Calculated properties

| Crystal | Symmetry | System | Functional | Remark | Harmonic vibrational frequency shift on substituting ¹³C for the defect's ¹²C [1/cm] |
|---|---|---|---|---|---|
| quartz (silicon(IV) oxide) | #154 | C_Si, charge 0, C2 symmetry, local vibrational mode: the 6th highest of 6, in a phonon gap | r²SCAN | its lab check passed, but had no case like this; may lie within the host's longitudinal optical band | -6.1 |